{"formula": "ZrNi2Si3", "sg": "I4/mmm", "xc": "r²SCAN", "shear modulus μ [GPa]": 104, "elastic modulus [GPa]": 260}
{"formula": "MgHAsO4", "sg": "Pm", "xc": "r²SCAN", "shear modulus μ [GPa]": 109, "elastic modulus [GPa]": 262}
{"formula": "KLiO", "sg": "No. 129", "xc": "r²SCAN", "shear modulus μ [GPa]": 29, "elastic modulus [GPa]": 70}
{"formula": "MgPd2Al", "sg": "Fm-3m", "case": "no spin", "xc": "r²SCAN", "shear modulus μ [GPa]": 45, "elastic modulus [GPa]": 121}
{"formula": "KZn4As3", "sg": "No. 160", "xc": "r2SCAN+rVV10", "shear modulus μ [GPa]": 26.6, "elastic modulus [GPa]": 67.6}
{"formula": "LuPt4Al", "sg": "I4/mmm", "xc": "r²SCAN", "shear modulus μ [GPa]": 83, "elastic modulus [GPa]": 220}
{"formula": "Tl2HgF4", "sg": "No. 65", "xc": "r2SCAN+rVV10", "shear modulus μ [GPa]": 9, "elastic modulus [GPa]": 24}
{"formula": "rocksalt LaSb", "sg": "No. 225", "xc": "r2SCAN+rVV10", "shear modulus μ [GPa]": 34, "elastic modulus [GPa]": 85}